First-principles data

Cd<sub>3</sub>Mg<sub>2</sub>SeTe<sub>4</sub> (R3m), biaxially strained by +0.8% in the (10-10) plane by r2SCAN (remark: without LO-TO splitting) => top optical phonon 297 cm⁻¹
PtRhLaCa (Amm2) by MACE-MPA-0 (machine-learned potential) (remark: without LO-TO splitting) => top optical phonon 174 cm⁻¹
ScNi2Ga2 (I4/mmm) by SevenNet-0 (machine-learned potential) (remark: without LO-TO splitting) => top optical phonon 276 cm⁻¹
AlIn<sub>5</sub>N<sub>6</sub> (P3m1) by PBEsol (remark: without LO-TO splitting) => top optical phonon 730 cm⁻¹